Compound, Case, Theory, Remark, Result
"cubic ZnS:In (F-43m) with In_Zn on 3.12% of Zn sites, 8.0×10²⁰ cm⁻³", "without spin-orbit coupling, periodic arrangement of neutral dopant atoms, undoped bulk r2SCAN cell dimensions", TASK on r²SCAN geometries, not checked against measurements, calculated band gap of the undoped host 3.821 eV; calculated gap between the doped cell's filled and empty bands (at the sampled k-points) 0.644 eV
AlN (P63mc) at a doping level of 3.0×10²¹ cm⁻³ (6.25% substitution of Al by C), "neutral dopant array, unrelaxed cell (undoped r2SCAN lattice), site symmetry m, SOC off", r2SCAN, not checked against measurements, calculated band gap of the undoped host 4.882 eV